Simulation summary

## ordered CsCl₀.₇₅Br₀.₂₅ (space group Pm3̄m), point defect S_Br, site fraction 1/4
r2SCAN meta-GGA results
remark: doubtful
maximum spin magnetic moment on a single atom: 0.877 μ_B

## In₂GaAl₄P₇ (space group Cm), point defect v_In× (site 1 of 2), 28-site supercell
DFT (PBEsol) results
maximum spin magnetic moment on a single atom: 0.250 μ_B

## BaRh₂F₁₂ (space group P1̄)
r²SCAN+D3(BJ) results
maximum spin magnetic moment on a single atom: 1.056 μ_B

## Cs₂LiPO₄ (space group Cmc2₁), point defect Hᵢ×, 32-site supercell
r2SCAN meta-GGA results
remark: doubtful: the cell's symmetry or starting geometry may have kept it from a lower structure
maximum spin magnetic moment on a single atom: 0.065 μ_B